First-principles data

Compound  Symmetry  Case  Functional  Remark  Result
(001) O4 Ta1 V1 surface  P2_1/c  10.0 Å thick  HSE06 hybrid DFT  -  electron affinity 3.62 eV
S10 Sn2 Ti2 Zr1  P3m1  Br_S center (site 6 of 10), 1-in-30 replacement  rVV10  doubtful  energy of substitution -0.04 eV
SrAl2Te4  I422  (100) surface, 12.3 Å film  HSE06 hybrid DFT  -  mean nearest-neighbour (NN) spacing 2.743 Å; vertical distance between the film's topmost and bottommost nuclei 11.40 Å; minimum interatomic distance 2.616 Å
(001) Au1 La1 Pd2 surface  Pmma  6.8 Å thick  r2SCAN meta-GGA  -  E_surf 1.05 J m⁻²